We ran G₀W₀@r²SCAN on TlCd₃TiTa₃O₁₄ (R3̄m) and found that its bandgap calculated with G0W0 is 2.65 eV.
We ran HSE06 on WO₃ (P4/nmm) and found that its calculated Eg^dir is 1.74 eV. Measurements on WO3 (P21/c) find a smallest direct gap of 3.5 eV (direct optical gap, photoelectrochemical).
When Ba₂HfTi₄O₇N₂ (I4/mmm) is calculated with r2SCAN, the surface energy of the most stable facet and termination is 0.56 J m-2 and the electron work function for the energetically most favorable surface orientation and termination is 1.21 eV.
When the (100) face of Zr₂NbSi₂ (P4/mbm) is calculated with r2SCAN, the work function is 3.90 eV.
We ran r2SCAN on SmLuO₂I₂ (P4mm) and found that its mass density is 6.85 g cm⁻³ and its decomposition energy (negative if stable) is 15 meV atom⁻¹.
When BaCaY₂F₁₀ (Cmc2₁) is calculated with r²SCAN+rVV10, the magnetic moment is 0.00 μB/atom.
When CaTi₂O₅ (Pmmn) is calculated with r2SCAN, the volume is 12.8 Å³ per atom.
When HfTi₂TaNbC₅ (Cm) is calculated with r2SCAN, the E_form is -0.90 eV/atom.